Calculated properties

At the r²SCAN+rVV10 level, BaMoF8 (P422) shows a density of 4.71 g/cm^3, a formation energy with respect to competing phases of 2 meV atom⁻¹ and a cohesive energy of the solid of 4.67 eV atom⁻¹. At the r²SCAN+U level, CuTaO3 (C2/m, #12) shows a density of 7.06 g/cm^3.